DFT results

According to DFT-r2SCAN, Y3LaO6 (Ia-3) has a specific heat cv at 298 K of 0.410 kJ/(kg K).

According to DFT-r2SCAN, TiBaO3 (C2/c) has a specific heat cv at 298 K of 0.424 kJ/(kg K).